First-principles data

Formula  Space group  Theory  Shear modulus μ [GPa]  Elastic modulus (E) [GPa]  experiment
Sc2CoRu2Si  Cmcm  DFT-PBEsol  60  163  -
ScCo7Ga16  P1  DFT (r2SCAN)  55  139  -
Zn3N2  C2/m  DFT (r2SCAN)  36  99  -
diamond-cubic Ge  Fd-3m  DFT (r2SCAN)  55  132  shear modulus = 53.82 GPa (cubic, 298 K), Young's modulus = 138 GPa